Computed values

loss of one Cl atom from adsorbed IrCl(CO)₃ to the Ir(111) surface, leaving Ir(CO)₃* and Cl*, at a CH₃ precoverage of 5.8 per nm², supercell area of 1.03 nm² by harmonic transition-state theory on RPBE//rev-vdW-DF2 (remark: an adsorbed state may be short-lived; no saddle, as the path falls straight to the products; may be too fast, as any rise to the separated fragments isn't counted; the reactant is unbound in this method, so this means little) => base-10 logarithm of the forward reaction rate constant in s⁻¹ at 200 °C 11.1, base-10 logarithm of the forward reaction rate constant in s⁻¹ at 300 °C 11.4, base-10 logarithm of the forward reaction rate constant in s⁻¹ at 400 °C 11.6
a shorted capacitor of polar (Pca21) Hf0.5Zr0.5O2 (001) between Ti-ended TiN(111) electrodes, 8 cation planes thick, ordered alloy, rock-salt TiN strained to fit the film, abrupt single-domain model, polarization counted from cubic fluorite, with Ta in place of all the outermost cations and 1/2 O added for each outermost cation at its top interface by LDA on r²SCAN+rVV10 geometries (remark: not checked against measurements; such voltages were far off in lab checks, mostly with the wrong sign) => built-in potential difference at zero D field (electron SBH, top minus bottom) 0.59 V
HfZrO₄ [No. 7], Ta-for-Hf substitution, spin-polarized, total moment 0 μB at charge state +1 and 1 μB at charge state 0 by HSE06 + one-dimensional multiphonon theory (remark: from an extrapolated curve; near or past the s-wave limit, so it only shows fast capture; such values missed their lab check badly, and real capture can be far faster) => direct multiphonon electron capture cross-section at 300 K, charge state +1 2.5e-13 cm², direct multiphonon electron capture cross-section at 150 K, charge state +1 5.2e-13 cm², direct multiphonon electron capture cross-section at 450 K, charge state +1 1.6e-13 cm², nonradiative electron capture coefficient at 300 K, direct multiphonon emission, for a center initially in charge state +1 2.2e-06 cm³/s, activation energy of the electron capture cross-section near 300 K, charge state +1 -0.03 eV
gaseous Ge(hmds), name: (bis(trimethylsilyl)amido)germanium by binary-encounter-Bethe (BEB) theory on Hartree-Fock orbitals with an ωB97M-V threshold (remark: this method missed its lab check) => maximum total electron-impact ionization cross section 29.1 Å²
rutile MgF₂, Bi-for-Mg substitution by DD-RSH-CAM => shortest Bi–F separation, defect charge 0 2.25 Å, displacement of Bi from the lattice site in charge state 0 0.00 Å, shortest Bi–F separation, defect charge -1 2.26 Å, displacement of Bi from the lattice site in charge state -1 0.03 Å, shortest Bi–F separation, defect charge -2 2.25 Å, displacement of Bi from the lattice site in charge state -2 0.92 Å
cubic BAs [F-43m], Si on B's site next to Si on B's site, charge 0, atom: Si with 4 As at 2.28 to 2.49 Å and 1 Si at 2.53 Å, part of the defect by HSE06 ΔSCF on r²SCAN geometries (remark: such values missed their lab check; one k-point can split like atoms by about 0.3 eV; the frozen core may make Si's shifts 10 to 20% too large) => Si 2p XPS chemical shift vs. Si on the B site (q = +1) -1.10 eV
RuTi [Pm-3m], dissolved Ge, rich limits set by the pure elements or spontaneous vacancies, ignoring other compounds by r²SCAN (remark: this method missed its lab check; this route is in doubt) => equilibrium activation energy Q for diffusion via Ru vacancies in the Ru-rich limit, measured from its lowest-energy site 9.50 eV, Q (V_Ti mechanism, equilibrium, Ru-rich, from the most stable site) 4.84 eV, Q (V_Ru mechanism, equilibrium, Ti-rich, from the most stable site) 5.26 eV, equilibrium activation energy Q for diffusion via Ti vacancies in the Ti-rich limit, measured from its lowest-energy site 7.39 eV
hydroxyl-covered β-Ga₂O₃(010) surface bearing 5.8 terminal and 5.8 bridging OH groups nm⁻², reaction O-ZnMe* + H2O → O-Zn(OH)* + CH4 (co-reactant's ligand exchange; following O-H* + ZnMe2 → O-ZnMe* + CH4; the grafted Zn is bonded to one O and two OH of the surface), 1.37 nm² supercell by r²SCAN+rVV10 => zero-point energy correction to the activation energy from the adsorbed state -0.14 eV, ΔE_ZPE of the TS with respect to the separated reactants 0.00 eV, ZPE(adsorbed state before reaction) − ZPE(separated reactants) 0.14 eV, ΔZPE of reaction (separated reactants → separated products) 0.05 eV